Formula  Symmetry  Functional  Remark  Result
Na<sub>2</sub>Mn<sub>2</sub>GaTe<sub>5</sub>  C2  r²SCAN  -  atomic volume 32.2 Å³ per atom
Cr<sub>2</sub>VO<sub>5</sub>  Cm  r²SCAN+U  the magnetic order is undecided  magnetic moment per atom 0.12 μB/atom
Na2CoAlO4  Imma  HSE  -  calculated minimum vertical gap between the valence and conduction bands 4.19 eV
BaNiTe<sub>3</sub>  P2<sub>1</sub>/m  r²SCAN+rVV10  -  atomic volume 31.0 Å³ per atom
TaW<sub>2</sub>Ge  P4/mmm  r²SCAN  -  heat of formation -0.07 eV/atom
Mn2Cu3Al  R-3m  r²SCAN  -  atomic volume 13.3 Å³ per atom
ZrSn<sub>2</sub>O<sub>6</sub>  P2<sub>1</sub>/c  r²SCAN+rVV10  -  atomic volume 11.9 Å³ per atom
Ni<sub>3</sub>CoO<sub>4</sub>  R-3m  HSE  -  site magnetic moment (max.) 2.59 Bohr magnetons; magnetization 0.00 T; energetic preference for ferromagnetism over the lowest-lying alternative ordering -94 meV per magnetic atom